compound  symmetry  system  theory  remark  highest stable charge state [e]  lowest stable charge state [e]
rhombohedral perovskite LaAlO3  -  Pd_Al  r²SCAN with HSE06 band edges  -  1  -3
GaAl3P4  P-43m  Sn on Ga's site, an ordered alloy  DFT-HSE06  this method missed its lab check  1  0.00